Formula & Symmetry & Method & Remark & Result \\
\hline
RhNi$_{3}$NaCs$_{2}$Te$_{6}$ & R$\bar{3}$m, #166 & DFT (r2SCAN) & - & calculated least direct gap 0.58 eV \\
SnHg$_{2}$Ag$_{3}$CsAs$_{4}$Te$_{2}$Se$_{10}$ & C2, #5 & hybrid DFT (HSE06) & - & calculated least direct gap 1.76 eV; calculated band gap with spin-orbit coupling 1.64 eV \\
PbCu2MgSnTe4 & Cm & r2SCAN+rVV10 & - & calculated least direct gap 0.15 eV \\
yttrium indium nitride (YIn$_{2}$N$_{3}$) & Cmc2$_{1}$, #36 & hybrid DFT (HSE06) & - & calculated least direct gap 2.27 eV \\
Au$_{2}$BaSiS$_{4}$ & C222$_{1}$, #20 & r2SCANh & - & calculated least direct gap 2.55 eV; density 5.84 g/cm³; energy above competing phases 23 meV/atom \\
lead copper selenide (Pb$_{5}$Cu$_{2}$Se$_{6}$) & R$\bar{3}$m, #166 & HSEsol & - & calculated least direct gap 0.36 eV; density 8.26 g/cm³; energy above competing phases 12 meV/atom \\
AgGaSnSiP4 & P-42c & hybrid DFT (HSE06) & - & calculated least direct gap 1.16 eV; calculated band gap with spin-orbit coupling 1.01 eV \\
AlSi$_{3}$C$_{3}$N & Pmm2, #25 & hybrid DFT (HSE06) & - & calculated least direct gap 2.32 eV; density 3.24 g/cm³; energy above competing phases 79 meV/atom \\
iron molybdenum oxide (Fe$_{2}$MoO$_{6}$) & Pbcn, #60 & r2SCAN+U & - & calculated least direct gap 1.75 eV; calculated band gap with spin-orbit coupling 1.74 eV \\
yttrium scandium oxide (Y$_{3}$ScO$_{6}$) & R$\bar{3}$, #148 & hybrid DFT (HSE06) & - & calculated least direct gap 6.23 eV; calculated band gap with spin-orbit coupling 6.21 eV; density 4.83 g/cm³; energy above competing phases -5 meV/atom \\
CsDyCdTe3 & Cmcm & hybrid DFT (HSE06) & 4f levels left out & calculated least direct gap 2.26 eV; calculated band gap with spin-orbit coupling 1.94 eV \\
cesium yttrium aluminum oxide (Cs$_{2}$YAlO$_{4}$) & Pca2$_{1}$, #29 & hybrid DFT (HSE06) & - & calculated least direct gap 5.17 eV \\